First-principles data

LDA gives a neutral Ga vacancy in a sheet of GaSe (64-atom cell) (remark: doubtful) an ionization energy of 5.87 eV.
PBEsol gives a two-dimensional crystal of Hf₂ZrSe₆ an ionization energy of 5.48 eV.
PBEsol gives the (1 0 0) facet of monoclinic Sr₂MgB₂O₆ (No. 12) (3.9 Å thick layer) an ionization energy of 4.16 eV.
PBE+U gives the point defect O_{F} (1-fold site) in a sheet of vanadium(IV) fluoride (x_O = 12.5%) (remark: doubtful) an ionization energy of 9.30 eV.
WC predicts that a two-dimensional crystal of In₄Al₃GaSe₄Te₄ (remark: doubtful) has an ionization energy of 5.02 eV.
HSEsol gives the (0001) facet of rhombohedral dirhodium trisulfide (No. 167) (7.9 Å thick layer) an ionization energy of 5.72 eV.
r2SCAN gives the (1 0 0) facet of orthorhombic ordered Ge₀.₅Si₀.₅O₂ (No. 65) (15.3 Å thick layer) an ionization energy of 8.33 eV.
HSE03 gives a sheet of CdTiBr6 an ionization energy of 7.66 eV.